First-principles data

gaseous TiI3, name: titanium triiodide by G0W0@ωB97X-D3(BJ)//ωB97X-D3(BJ) (remark: not checked against measurements) → binding energy of the occupied level numbered 7 from the HOMO, degenerate sets counted once 12.0 eV, binding energy of the occupied level numbered 8 from the HOMO, degenerate sets counted once 12.0 eV, binding energy of the occupied level numbered 9 from the HOMO, degenerate sets counted once 21.0 eV, binding energy of the occupied level numbered 10 from the HOMO, degenerate sets counted once 21.2 eV
gaseous TiCpBr3, name: tribromo(cyclopentadienyl)titanium by G0W0@ωB97X-D3(BJ)//ωB97X-D3(BJ) (remark: not checked against measurements) → binding energy of the occupied level numbered 7 from the HOMO, degenerate sets counted once 14.2 eV, binding energy of the occupied level numbered 8 from the HOMO, degenerate sets counted once 14.6 eV, binding energy of the occupied level numbered 9 from the HOMO, degenerate sets counted once 14.9 eV, binding energy of the occupied level numbered 10 from the HOMO, degenerate sets counted once 18.6 eV, binding energy of the occupied level numbered 11 from the HOMO, degenerate sets counted once 19.1 eV, binding energy of the occupied level numbered 12 from the HOMO, degenerate sets counted once 23.4 eV
gaseous ZrCpH, name: (cyclopentadienyl)hydridozirconium by G0W0@ωB97X-D3(BJ)//ωB97X-D3(BJ) (remark: not checked against measurements) → binding energy of the occupied level numbered 7 from the HOMO, degenerate sets counted once 13.5 eV, binding energy of the occupied level numbered 8 from the HOMO, degenerate sets counted once 13.8 eV, binding energy of the occupied level numbered 9 from the HOMO, degenerate sets counted once 14.0 eV, binding energy of the occupied level numbered 10 from the HOMO, degenerate sets counted once 14.2 eV, binding energy of the occupied level numbered 11 from the HOMO, degenerate sets counted once 17.9 eV, binding energy of the occupied level numbered 12 from the HOMO, degenerate sets counted once 18.4 eV
gaseous AsH(NEtMe)2, name: bis(ethylmethylamino)arsine by G0W0@ωB97X-D3(BJ)//ωB97X-D3(BJ) → binding energy of the occupied level numbered 7 from the HOMO, degenerate sets counted once 13.8 eV, binding energy of the occupied level numbered 8 from the HOMO, degenerate sets counted once 14.2 eV, binding energy of the occupied level numbered 9 from the HOMO, degenerate sets counted once 14.8 eV, binding energy of the occupied level numbered 10 from the HOMO, degenerate sets counted once 15.3 eV, binding energy of the occupied level numbered 11 from the HOMO, degenerate sets counted once 15.8 eV, binding energy of the occupied level numbered 12 from the HOMO, degenerate sets counted once 16.2 eV
gaseous AsHF2, name: difluoroarsine by G0W0@ωB97X-D3(BJ)//ωB97X-D3(BJ) → binding energy of the occupied level numbered 7 from the HOMO, degenerate sets counted once 17.1 eV
gaseous SiMe3(hfac), name: (hexafluoroacetylacetonato)trimethylsilane by G0W0@ωB97X-D3(BJ)//ωB97X-D3(BJ) → binding energy of the occupied level numbered 7 from the HOMO, degenerate sets counted once 14.2 eV, binding energy of the occupied level numbered 8 from the HOMO, degenerate sets counted once 14.3 eV, binding energy of the occupied level numbered 9 from the HOMO, degenerate sets counted once 14.6 eV, binding energy of the occupied level numbered 10 from the HOMO, degenerate sets counted once 14.9 eV, binding energy of the occupied level numbered 11 from the HOMO, degenerate sets counted once 15.1 eV, binding energy of the occupied level numbered 12 from the HOMO, degenerate sets counted once 15.4 eV
gaseous RuCpCl(CO), name: carbonylchloro(cyclopentadienyl)ruthenium by G0W0@ωB97X-D3(BJ)//ωB97X-D3(BJ) (remark: not checked against measurements) → binding energy of the occupied level numbered 7 from the HOMO, degenerate sets counted once 11.1 eV, binding energy of the occupied level numbered 8 from the HOMO, degenerate sets counted once 11.8 eV, binding energy of the occupied level numbered 9 from the HOMO, degenerate sets counted once 14.0 eV, binding energy of the occupied level numbered 10 from the HOMO, degenerate sets counted once 14.2 eV, binding energy of the occupied level numbered 11 from the HOMO, degenerate sets counted once 14.9 eV, binding energy of the occupied level numbered 12 from the HOMO, degenerate sets counted once 15.7 eV
gaseous Mn(MeCp), name: (methylcyclopentadienyl)manganese by G0W0@ωB97X-D3(BJ)//ωB97X-D3(BJ) (remark: not checked against measurements) → binding energy of the occupied level numbered 7 from the HOMO, degenerate sets counted once 12.2 eV, binding energy of the occupied level numbered 8 from the HOMO, degenerate sets counted once 12.3 eV, binding energy of the occupied level numbered 9 from the HOMO, degenerate sets counted once 12.3 eV, binding energy of the occupied level numbered 10 from the HOMO, degenerate sets counted once 12.4 eV, binding energy of the occupied level numbered 11 from the HOMO, degenerate sets counted once 12.6 eV, binding energy of the occupied level numbered 12 from the HOMO, degenerate sets counted once 12.8 eV
gaseous InCl(OMe), name: chloro(methoxo)indium by G0W0@ωB97X-D3(BJ)//ωB97X-D3(BJ) (remark: not checked against measurements) → binding energy of the occupied level numbered 7 from the HOMO, degenerate sets counted once 13.2 eV, binding energy of the occupied level numbered 8 from the HOMO, degenerate sets counted once 14.9 eV, binding energy of the occupied level numbered 9 from the HOMO, degenerate sets counted once 15.4 eV, binding energy of the occupied level numbered 10 from the HOMO, degenerate sets counted once 15.8 eV, binding energy of the occupied level numbered 11 from the HOMO, degenerate sets counted once 21.8 eV, binding energy of the occupied level numbered 12 from the HOMO, degenerate sets counted once 23.9 eV
gaseous MoO2(acac)2, name: bis(acetylacetonato)dioxomolybdenum by G0W0@ωB97X-D3(BJ)//ωB97X-D3(BJ) (remark: not checked against measurements) → binding energy of the occupied level numbered 7 from the HOMO, degenerate sets counted once 12.2 eV, binding energy of the occupied level numbered 8 from the HOMO, degenerate sets counted once 12.7 eV, binding energy of the occupied level numbered 9 from the HOMO, degenerate sets counted once 13.0 eV, binding energy of the occupied level numbered 10 from the HOMO, degenerate sets counted once 13.0 eV, binding energy of the occupied level numbered 11 from the HOMO, degenerate sets counted once 13.4 eV, binding energy of the occupied level numbered 12 from the HOMO, degenerate sets counted once 13.9 eV
gaseous RuO3, name: ruthenium trioxide by G0W0@ωB97X-D3(BJ)//ωB97X-D3(BJ) (remark: not checked against measurements) → binding energy of the occupied level numbered 7 from the HOMO, degenerate sets counted once 17.3 eV, binding energy of the occupied level numbered 8 from the HOMO, degenerate sets counted once 30.1 eV
gaseous W(CO)(NH3), name: ammine(carbonyl)tungsten by G0W0@ωB97X-D3(BJ)//ωB97X-D3(BJ) (remark: not checked against measurements) → binding energy of the occupied level numbered 7 from the HOMO, degenerate sets counted once 14.7 eV, binding energy of the occupied level numbered 8 from the HOMO, degenerate sets counted once 15.1 eV, binding energy of the occupied level numbered 9 from the HOMO, degenerate sets counted once 15.3 eV, binding energy of the occupied level numbered 10 from the HOMO, degenerate sets counted once 15.6 eV, binding energy of the occupied level numbered 11 from the HOMO, degenerate sets counted once 18.0 eV, binding energy of the occupied level numbered 12 from the HOMO, degenerate sets counted once 18.5 eV
gaseous Ru(acac)(CO)2, name: (acetylacetonato)dicarbonylruthenium by G0W0@ωB97X-D3(BJ)//ωB97X-D3(BJ) (remark: not checked against measurements) → binding energy of the occupied level numbered 7 from the HOMO, degenerate sets counted once 10.2 eV, binding energy of the occupied level numbered 8 from the HOMO, degenerate sets counted once 11.4 eV, binding energy of the occupied level numbered 9 from the HOMO, degenerate sets counted once 12.7 eV, binding energy of the occupied level numbered 10 from the HOMO, degenerate sets counted once 13.3 eV, binding energy of the occupied level numbered 11 from the HOMO, degenerate sets counted once 13.8 eV, binding energy of the occupied level numbered 12 from the HOMO, degenerate sets counted once 13.8 eV
gaseous SiF2ClI, name: chlorodifluoroiodosilane by G0W0@ωB97X-D3(BJ)//ωB97X-D3(BJ) → binding energy of the occupied level numbered 7 from the HOMO, degenerate sets counted once 16.5 eV, binding energy of the occupied level numbered 8 from the HOMO, degenerate sets counted once 17.4 eV, binding energy of the occupied level numbered 9 from the HOMO, degenerate sets counted once 18.3 eV, binding energy of the occupied level numbered 10 from the HOMO, degenerate sets counted once 19.9 eV
gaseous Ta(tBu)F4, name: (tert-butyl)tetrafluorotantalum by G0W0@ωB97X-D3(BJ)//ωB97X-D3(BJ) (remark: not checked against measurements) → binding energy of the occupied level numbered 7 from the HOMO, degenerate sets counted once 14.8 eV, binding energy of the occupied level numbered 8 from the HOMO, degenerate sets counted once 15.2 eV, binding energy of the occupied level numbered 9 from the HOMO, degenerate sets counted once 15.6 eV, binding energy of the occupied level numbered 10 from the HOMO, degenerate sets counted once 15.7 eV, binding energy of the occupied level numbered 11 from the HOMO, degenerate sets counted once 15.7 eV, binding energy of the occupied level numbered 12 from the HOMO, degenerate sets counted once 16.2 eV
gaseous InF(OH), name: fluoro(hydroxo)indium by G0W0@ωB97X-D3(BJ)//ωB97X-D3(BJ) (remark: not checked against measurements) → binding energy of the occupied level numbered 7 from the HOMO, degenerate sets counted once 14.5 eV, binding energy of the occupied level numbered 8 from the HOMO, degenerate sets counted once 16.3 eV, binding energy of the occupied level numbered 9 from the HOMO, degenerate sets counted once 25.4 eV, binding energy of the occupied level numbered 10 from the HOMO, degenerate sets counted once 25.7 eV, binding energy of the occupied level numbered 11 from the HOMO, degenerate sets counted once 30.2 eV, binding energy of the occupied level numbered 12 from the HOMO, degenerate sets counted once 34.3 eV